First-principles data

PBEsol ΔSCF on r2SCAN+rVV10 geometries run on dehydrated amorphous SiO2 with strained, exposed Si sites and 1.4 free OH/nm², C atom (bonded to 3 H and N; C-N 1.45 Å; one of 3 alike) of intact adsorbed Hf(NEtMe)4, coverage 0.69 per nm² (remark: its lab check passed, but had no case like this; one small patch, and a learned potential made the glass; the surface is metastable, as it has a lower form; at best metastable, as a reacted form is lower) finished: core-level C 1s binding energy (from the vacuum level of the adsorbate-free surface, calibrated to one measured line) = 291.06 eV
RPBE ΔSCF on r2SCAN+rVV10 geometries run on bare Ru(0001), C atom (in C8H10O2Ru; bonded to O and Ru, and to 3 Ru of the surface; one of 2 alike) of the adsorbed product of the step Ru(dmbd)(CO)3 → Ru(dmbd)(CO)2* + CO* (dmbd = 2,3-dimethylbutadiene), coverage 0.99 per nm² (remark: its lab check passed, but had no case like this; the product may have lower forms) finished: core-level C 1s binding energy (from the Fermi level, calibrated to one measured line) = 285.18 eV
r2SCAN ΔSCF on r2SCAN+rVV10 geometries run on amorphous Al2O3 with a surface OH density of 7.2 nm⁻², C atom (bonded to 3 H and Al; one of 2 alike) of intact adsorbed AlMe2(OiPr), coverage 0.90 per nm² (remark: its lab check passed, but had no case like this; one small patch, and a learned potential made the glass; the surface is metastable, as it has a lower form; a bond of the surface opens) finished: core-level C 1s binding energy (from the vacuum level of the adsorbate-free surface, calibrated to one measured line) = 288.14 eV
r2SCAN ΔSCF on r2SCAN+rVV10 geometries run on amorphous HfO2 with a surface OH density of 6.7 nm⁻², C atom (bonded to 3 H and C; one of 4 alike) of intact adsorbed SiH3(NiPr2), coverage 0.84 per nm² (remark: its lab check passed, but had no case like this; one small patch, and a learned potential made the glass) finished: core-level C 1s binding energy (from the vacuum level of the adsorbate-free surface, calibrated to one measured line) = 289.83 eV